Computed values

At the r2SCAN level, the Sc₂MoO₆(100) surface (space group P4₂/mnm, no. 136) (outermost layer O, subsurface 2 O) shows an azimuthally averaged tensile surface stress of 0.1 N/m.
At the r2SCAN level, the zinc ultraphosphate(011̄) surface (space group P1̄, no. 2) (outermost layer O (out of 3 O), subsurface 2 O (out of 3 O) and O, from the bulk band edges) shows an ionization potential of 9.43 eV.
According to r2SCAN+rVV10 with HSE06 band edges, F on Se's site in In2Se2S (space group I41md) (remark: further charges may be stable) has a (+/-) defect level above the top of the valence band of 1.41 eV and a (+/-) defect level below the bottom of the conduction band of 0.94 eV.
According to DD-RSH-CAM, S vacancy in perovskite BaZrS3 (space group Pnma) (site 4c at 0.5 0.25 0.56) (remark: further charges may be stable) has a (2+/+) defect level above the top of the valence band of 1.99 eV, a (2+/+) defect level below the bottom of the conduction band of 0.00 eV, a (+/0) defect level above the top of the valence band of 1.99 eV and a (+/0) defect level below the bottom of the conduction band of 0.00 eV.
At the r2SCAN level, a neutral phosphorus vacancy in barium zinc diphosphate (space group P1̄, no. 2) (2i site at (0.29, 0.69, 0.9), P-rich conditions) shows a ΔE_f without atomic relaxation of 16.07 eV and a Δμ_tot of 1 μ_B.
According to HSE06, the (012) surface of Cs2AgCl3 (space group Pnma) (ending in Cs over AgCl2, Cs and Cl, from the bulk band edges) has an ionization potential of 6.18 eV.
At the r2SCAN level, the TiNiSi-type LaPtSn(001) surface (space group Pnma, no. 62) (outermost layer La, subsurface PtSn) shows an electron work function of 2.89 eV.
At the r2SCAN level, the Pd₅Ge(010) surface (space group C2/m, no. 12) (outermost layer Pd₅Ge, subsurface Pd₅Ge) shows an azimuthally averaged tensile surface stress of 2.0 N/m.